HSE06 hybrid DFT predicts that an O vacancy near the interface of HfO₂ on SiO₂ on Si(001) (2.2 Å deep in a-SiO₂ on the lower Si(001) face, interface 4, 2 Si neighbours) (remark: one site in one model; this method missed its lab check) has an isotropic 29Si hyperfine parameter at the most spin-polarized atom in charge state +1 of -1200.8 MHz.

HSE06 hybrid DFT gives a Si vacancy near the interface of SiO2 on Si(001) (model 3) (0.6 Å into the Si from interface 2, at a site bonded to 2 O + 2 Si) (remark: one site in one model; this method missed its lab check) an isotropic 29Si hyperfine parameter at the most spin-polarized atom in charge state -1 of -197.8 MHz.